Simulation summary

crystal & space group & system & method & remark & result \\
\hline
single V atom adsorbed on the (0001) surface (Si/V termination) of C40-structured VSi$_{2}$ & - & unreconstructed surface & DFT (PBEsol) & the same calculation in r2SCAN missed its lab check on pure metals' adatoms; its lowest form is V on Si's site plus Si adatom; a lower path may exist; uses lower magnetic states in which it wasn't relaxed; this ideal face wouldn't be stable in equilibrium; the path runs obliquely to this direction & migration barrier (along the slower of two perpendicular surface axes) 2.03 eV; activation energy of diffusion, formation plus migration (along the slower of two perpendicular surface axes, stoichiometric crystal at 300 °C) 3.13 eV; migration barrier counted from the lowest metastable state on its path (along the slower of two perpendicular surface axes) 1.60 eV; saddle-point energy relative to the unreconstructed defect (along the slower of two perpendicular surface axes) 0.71 eV; migration barrier (along the faster of two perpendicular surface axes) 2.03 eV; activation energy of diffusion, formation plus migration (along the faster of two perpendicular surface axes, stoichiometric crystal at 300 °C) 3.13 eV \\
bare C54-TiSi2(001) & - & reaction [C2H6N]* + HfCl4 → Cl* + [C2H6N]HfCl3 at a full inhibitor layer of (dimethylamino)trimethylsilane (bound by SiMe3(NMe2) → SiC3H9* + C2H6N*; 1.3 per nm²), 1.57 nm² cell & rev-vdW-DF2//r²SCAN+rVV10 & not checked against measurements; the slab has a lower form & reaction energy (from the separated reactants to the separated products) -0.52 eV \\
CoSi$_{2}$ (cobalt disilicide) & Fm$\bar{3}$m & point defect Hf$_{i}$ & DFT (PBEsol) & not checked against measurements & formation energy relative to that of Hf's most stable site (extreme Co-rich limit, where a native defect costs no energy) 0.00 eV; formation energy relative to that of Hf's most stable site (extreme Si-rich limit, where a native defect costs no energy) 0.00 eV; formation energy relative to that of Hf's most stable site (chemical potentials midway between their two extremes) 0.00 eV \\
Al$_{0.75}$Sc$_{0.25}$N in the flat-layer P6_3/mmc-type hexagonal structure (planarity imposed), with Ca on 4.17% and Zr on 4.17% of cation sites & - & zero external stress, random alloy modelled by one Al$_{32}$Sc$_{12}$Zr$_{2}$Ca$_{2}$N$_{48}$ SQS & HSE06 on r²SCAN+rVV10 geometries & not checked against measurements & highest filled level relative to the wurtzite phase's (aligned at the anions) 0.98 eV; lowest empty level relative to the wurtzite phase's (aligned at the anions) -0.33 eV \\
Al2O3 & - & recoiling Al atom, corundum structure, bonded to 6 O, 190-atom cell at 0 K, kicked along [1 -0.81 -0.19 -0.49], 39° from pointing at a bonded neighbour, on a line that passes 0.7 Å from the Al atom 3.1 Å ahead, one trajectory after a recoil of 56.3 eV & r²SCAN molecular dynamics & - & distance of the struck atom from its site (at 3.37 fs) 0.67 Å; distance of the struck atom from its site (at 5.09 fs) 0.98 Å; distance of the struck atom from its site (at 7.52 fs) 1.40 Å; distance of the struck atom from its site (at 10.82 fs) 1.92 Å; distance of the struck atom from its site (at 16.24 fs) 2.53 Å; distance of the struck atom from its site (at 24.61 fs) 2.87 Å \\
amorphous SiO2 with 4.1 OH per nm² & - & dichlorobis(cyclopentadienyl)hafnium adsorbed on a full inhibitor layer of acetic acid (bound by AcOH + OH* → C2H3O2* + H2O; 3.4 per nm²), 1.45 nm² cell, gas at 10 Pa & transition-state theory on HSE06-D3(BJ)//r²SCAN+rVV10 & not checked against measurements; one patch of a glass that a learned potential made; the slab has a lower form; with estimated vibrations & log10 of the equilibrium fractional coverage by the intact molecule, ignoring reactions (250 °C) -4.9 \\
charge-compensated Ca-doped tetragonal HfO$_{2}$ (P42/nmc) with Ca on 6.25% of cation sites and vacancies on 3.12% of O sites & - & zero external stress, random alloy modelled by one Hf$_{30}$Ca$_{2}$O$_{62}$ SQS & HSE06 on r²SCAN+rVV10 geometries & not checked against measurements; the tetragonal cell is distorted, and is tetragonal only on average & theoretical band gap (counting any defect levels) 5.87 eV \\
electron-impact fragmentation of SiHFBrI gas into the cation SiFBrI⁺ and the atomic anion H⁻ & - & - & ωB97M-V//ωB97X-D3(BJ) & not checked against measurements & thermochemical threshold energy at 0 K 10.72 eV \\
inward diffusion of H at the Si-terminated PtSi(011) surface & - & axes b < a < c, 1.3 H atoms/nm², from its most stable site on the surface to that up to 2.37 Å deep & BEEF-vdW on rescaled rev-vdW-DF2 geometries & not checked against measurements; run without spin, though it may be magnetic & overall barrier (without zero-point energy) 2.15 eV \\
elementary step CH$_{3}$C(CH)O* + O* → CH$_{3}$C(C)O* + OH* on Ni(111) & - & - & RPBE//rev-vdW-DF2 & not checked against measurements & reaction energy (each species adsorbed separately) 0.23 eV \\
am-In$_{2}$O$_{3}$ & - & In atom (bonded to 5 O; 3.58 Å from the defect) at an O vacancy holding two H (charge +2; as one H on metal and a hydroxyl; the missing O was bonded to 4 In; nearest metals In at 2.1 Å, In at 2.5 Å, In at 2.8 Å, In at 2.9 Å and In at 3.5 Å) & DFT (r2SCAN) & such values missed their lab check, which had only other elements; a learned potential made the glass; the sign means little, as η is near 1 & quadrupole coupling C_Q of ¹¹⁵In 164 MHz; field-gradient asymmetry η 0.90 \\
bimolecular gas-phase exchange MoO$_{2}$F$_{2}$ + AlH$_{3}$ → MoH(O)$_{2}$F + AlH$_{2}$F & - & - & ωB97M-V//ωB97X-D3(BJ) & not checked against measurements & reaction enthalpy at 298 K -66.5 kJ/mol; Gibbs energy of reaction at 100 °C and 1 bar -74.2 kJ/mol; Gibbs energy of reaction at 200 °C and 1 bar -76.2 kJ/mol; Gibbs energy of reaction at 300 °C and 1 bar -78.1 kJ/mol; Gibbs energy of reaction at 400 °C and 1 bar -80.0 kJ/mol \\